Computed values

When the point defect Nb(C) in cubic diamond (carbon) (charge 0, spin 1/2, about D2d symmetry, nucleus: C with 4 C at 1.54 to 1.56 Å, 2.95 Å from the atom with the most spin, mean of 8 alike) is calculated with DD-PBE0 on HSE06 geometries, the isotropic ¹³C hyperfine coupling constant is 2.50 MHz, the dipolar part of the ¹³C hyperfine interaction, (A∥ − A_iso)/2 is 0.68 MHz and the atomic spin population (Voronoi partitioning) is 0.004 electrons.